Simulation summary

Crystal	Symmetry	Case	Functional	Result
ordered GaTe0.375Se0.375S0.25	Cm, monoclinic	-	HSE06@PBE	calculated direct gap E_g,dir 1.278 eV
AlB3N4	Imm2, orthorhombic	at 2 GPa	r²SCAN+D3(BJ)	unit-cell edge length a 2.622 angstrom; cell length b 12.78 angstrom; c-axis lattice parameter 4.677 angstrom; D_calc 2.446 g cm⁻³; mean NN distance 1.490 angstrom; shortest Al–neighbor distance in the first coordination shell 1.648 angstrom
ScBN2	P3m1	on the lattice of AlBN2	PET-OMAD-S (machine-learned potential)	c11 263.9 GPa; c12 284.4 GPa; c13 355.2 GPa; c33 599.7 GPa; c44 -610.3 GPa
ordered Mo0.5W0.5Te2	P-6m2, hexagonal	-	HSEsol	calculated band gap 1.2 eV